DFT results

LDA run on MnFe2NiB2 in Fmm2, Mn-site Cu, 1/6 substitution (remark: doubtful: it includes the strain energy of another functional's geometry) finished: substitutional energy = 0.7 eV
rev-vdW-DF2 run on Ge2Si3 in C2/m, In substituting for Ge (next to 3 Ge and 1 Si), 1 in 12 (remark: doubtful: it includes the strain energy of another functional's geometry) finished: substitutional energy = 0.9 eV
PBE+D3 run on Al2PAs in R3m, Al-site Ga (next to 1 As and 3 P), 1/14 substitution finished: substitutional energy = 0.4 eV
PBE+D4 run on NaLiGaH2 in I4mm, Ga-site Si, 1/5 substitution (remark: doubtful: it includes the strain energy of another functional's geometry) finished: substitutional energy = 0.5 eV
r²SCAN+D3(BJ) run on ilmenite-type LiNbO3 in R-3, O-site H, 1/24 substitution (remark: doubtful: it includes the strain energy of another functional's geometry) finished: substitutional energy = 5.0 eV
r²SCAN+D3(BJ)-ATM+SOC run on CdZnSeTe in P1, Zn-site Ga (next to 1 Se and 3 Te), 1/6 substitution (remark: doubtful: it includes the strain energy of another functional's geometry) finished: substitutional energy = 1.2 eV
PBEsol run on Al3PAsSb in Cm, Te substituting for Sb, 1 in 6 (remark: doubtful) finished: substitutional energy = 0.1 eV
r²SCAN run on Mg6As2BiSb in Fmm2, As-site Si, 1/10 substitution (remark: doubtful: it includes the strain energy of another functional's geometry) finished: substitutional energy = 2.2 eV
r²SCAN run on ScCu2 in I4/mmm, Cu-site Ag, 1/18 substitution (remark: doubtful: it includes the strain energy of another functional's geometry) finished: substitutional energy = 0.1 eV
PBEsol+D3(BJ) run on β-Si3N4 in P63/m, N-site O (site 1 of 2), 1/16 substitution (remark: doubtful: it includes the strain energy of another functional's geometry) finished: substitutional energy = 1.2 eV
r²SCAN+D3(BJ) run on C, substitutional As atom in a sheet, 1/54 substitution (remark: doubtful) finished: substitutional energy = 4.1 eV
r²SCAN run on InGaAl2Sb4 in Amm2, Ga-site Cd, 1/4 substitution finished: substitutional energy = 0.5 eV
MACE-MPA-0 (machine-learned potential) run on Ga3AlN3P in P3m1, N-site O (next to 1 Al and 3 Ga), 1/12 substitution finished: substitutional energy = -1.9 eV
PBE run on Si4Ge3Sn in P3m1, Si-site Sb (next to 4 Si), 1/16 substitution finished: substitutional energy = 0.6 eV
PBEsol run on NiSi3P4 in Fmm2, Tl substituting for Si (site 2 of 2), under +0.75% of biaxial strain in the (110) plane, 1 in 12 finished: substitutional energy = 1.7 eV
optB88-vdW run on Y3Sc2InN6 in P3m1, Y-site Sr (site 3 of 3), 1/9 substitution (remark: doubtful: it includes the strain energy of another functional's geometry) finished: substitutional energy = 3.4 eV
revTPSS run on GeBi2S2Te2, S-site P (6-fold site) in a sheet, 1/8 substitution (remark: doubtful: it includes the strain energy of another functional's geometry) finished: substitutional energy = 1.2 eV
PBE+D3(BJ) run on cinnabar HgTe in P3121, Sb substituting for Hg, 1 in 12 (remark: doubtful: it includes the strain energy of another functional's geometry) finished: substitutional energy = 0.5 eV
PBE run on NbW2CrP2 in P4mm, Nb-site Mn, 1/4 substitution finished: substitutional energy = 0.9 eV
LDA run on InGaSSe in R3m, Pb substituting for In, 1 in 7 (remark: doubtful: it includes the strain energy of another functional's geometry) finished: substitutional energy = 1.6 eV
r²SCAN run on GaAl3N4 in Cm, Ga-site Si (site 1 of 2), 1/4 substitution finished: substitutional energy = 1.5 eV
SevenNet-0 (machine-learned potential) run on Li2TaNbO6 in R3, N substituting for O (site 1 of 2), 1 in 24 finished: substitutional energy = 4.9 eV
PBE run on CuPt-ordered Ga2PAs in R3m, Ga-site Cd (next to 3 As and 1 P), 1/14 substitution finished: substitutional energy = 1.4 eV
BLYP run on Zr3Ti2Si3 in P63/mcm, Zr-site Nb, 1/12 substitution (remark: doubtful: it includes the strain energy of another functional's geometry) finished: substitutional energy = 0.6 eV
LDA run on Cd4Hg2SSe5 in P3m1, Se-site P (site 5 of 5), 1/15 substitution finished: substitutional energy = 1.7 eV
SevenNet-l3i5+D3(BJ) (machine-learned potential) run on MgZnGe2O6 in R3, O-site F (3-fold site), 1/24 substitution finished: substitutional energy = 0.3 eV
LDA run on La3Si2 in P4/mbm, Bi substituting for Si, 1 in 12 (remark: doubtful: it includes the strain energy of another functional's geometry) finished: substitutional energy = -0.4 eV
PBE+D3(BJ) run on CdPbSSe in R3m, In substituting for Cd, 1 in 7 (remark: doubtful: it includes the strain energy of another functional's geometry) finished: substitutional energy = 0.3 eV
PET-OMAD-S (machine-learned potential) run on ZrNi2 in Fd-3m, Na substituting for Zr, 1 in 8 finished: substitutional energy = 1.5 eV
r²SCAN+D3(BJ) run on TiSnS2Te2 in P3m1, S-site As (next to 3 Sn), 1/8 substitution finished: substitutional energy = 1.0 eV
PBE+D3(BJ) run on Bi2SO5 in Aem2, Bi-site Sn (8-fold site), 1/8 substitution finished: substitutional energy = 0.7 eV
LDA run on GeSb2Se4 in R3m, Se-site Bi (next to 3 Ge), 1/16 substitution finished: substitutional energy = 0.9 eV